DFT results

* CsVI$_3$ [P6$_3$/mmc]: PBEsol+DMFT (remark: not the ground state) largest persistent d-electron local moment in the paramagnet 3.003 Bohr magnetons, largest instantaneous d-shell magnetic moment 3.089 Bohr magnetons
* Zr2AgAl [P4/mmm], +0.5% uniaxial strain along [110]: r2SCAN meta-GGA (remark: doubtful: the average over energy may be far from the value at the Fermi level itself, and can even change the other way) N(E) within ~0.2 eV of E$_F$ 0.803 states/eV per atom
* Ti3Pd [Pm-3n]: DFT (PBEsol) (remark: without LO-TO splitting) highest phonon wavenumber at q = 0 (without LO–TO splitting) 294 1/cm
* PdAuAg [I4mm]: SOGGA11 N(E) within ~0.2 eV of E$_F$ 0.409 states/eV per atom, mean magnitude of the group velocity on the Fermi surface 7.818 10⁵ m/s
* Sc$_2$S$_2$Te [Immm]: r2SCAN meta-GGA direction-averaged hole mass m$_h$ (harmonic mean) 0.293 m_e
* Mg$_2$Zn$_2$SSe$_3$ [P3m1]: HSE06 hybrid DFT calculated lowest direct bandgap 2.646 eV
* Ta3Mo2WB6 [C2]: DFT (PBEsol) average volume per atom 11 Å^3/atom
* H [Pa-3], at 2 GPa: vdW-DF average volume per atom 9 Å^3/atom
* B2 RuTi [Pm-3m]: PET-OMAD-S (machine-learned potential) polycrystalline Poisson's ratio ν (Hill average) 0.286, longitudinal wave speed c$_L$ in a polycrystal 6.260 km s⁻¹, polycrystalline shear wave velocity 3.429 km s⁻¹, Debye characteristic temperature from elastic data 471.1 K
* MgScPt [Cmcm], -4.5% biaxial strain in the (001) plane: PET-OMat-S (machine-learned potential) average volume per atom 18 Å^3/atom
* MgIn$_2$Te$_4$ [P-42m]: PET-OMat-S (machine-learned potential) C$_{44}$ 14.91 GPa, polycrystalline Poisson's ratio ν (Hill average) 0.279, longitudinal wave speed c$_L$ in a polycrystal 2.726 km s⁻¹, polycrystalline shear wave velocity 1.510 km s⁻¹, Debye characteristic temperature from elastic data 150.5 K
* Pt$_2$Cu$_5$Ni [I4/mmm], -2% biaxial strain in the (100) plane: r2SCAN+SOC strain-induced change in total energy 9.849 meV/atom, average of the two in-plane principal stresses (tension taken as positive) -6.343 GPa